Simulation summary

A neutral H interstitial in SiGe7 [Cmm2] (under -1% of biaxial strain in the (110) plane, 32-atom cell) was studied in PBEsol, where its maximum displacement of a host atom from its unrelaxed position equals 0.509 Å.
Within PBEsol, the neutral point defect Taᵢ in W₂Ta₂CN [No. 10] (24-atom cell) is found to have a maximum displacement of a host atom from its unrelaxed position of 1.746 Å.
Within PBE+D3(BJ), the neutral point defect Alᵢ in Al₄Se₃S [No. 156] (32-atom cell) is found to have a maximum displacement of a host atom from its unrelaxed position of 1.525 Å.
The neutral point defect Hᵢ in Ni [No. 166] (under +1.6% of biaxial strain in the (111) plane, 27-atom cell) was studied in PBE, where its maximum displacement of a host atom from its unrelaxed position equals 0.034 Å.
Within LDA, the neutral point defect Inᵢ in InGaP₂ (indium gallium phosphide) [No. 156] (32-atom cell) is found to have a maximum displacement of a host atom from its unrelaxed position of 2.791 Å.
The neutral point defect Snᵢ in SnHgNP [No. 156] (36-atom cell) was studied in PBE, where its maximum displacement of a host atom from its unrelaxed position equals 1.474 Å.
A neutral C interstitial in TaSi3C4 [P3m1] (32-atom cell) was studied in PBE, where its maximum displacement of a host atom from its unrelaxed position equals 0.361 Å.
The neutral point defect Oᵢ in MgZnO₂ (magnesium zinc oxide) [No. 156] (36-atom cell) was studied in PBEsol, where its maximum displacement of a host atom from its unrelaxed position equals 0.789 Å.
The neutral point defect Cuᵢ in Mg₅S₄Te [No. 166] (30-atom cell) was studied in PBEsol, where its maximum displacement of a host atom from its unrelaxed position equals 0.196 Å.
Within r2SCAN, the neutral point defect Nᵢ in bcc Fe (32-atom cell) is found to have a maximum displacement of a host atom from its unrelaxed position of 0.336 Å.
The neutral point defect Cᵢ in Ti₇WC₄ (titanium tungsten carbide) [No. 160] (24-atom cell) was studied in r2SCAN, where its maximum displacement of a host atom from its unrelaxed position equals 0.058 Å.
Within PBEsol, the neutral point defect Oᵢ in In₂GaAlO₆ (indium gallium aluminum oxide) [No. 187] (30-atom cell) is found to have a maximum displacement of a host atom from its unrelaxed position of 0.795 Å.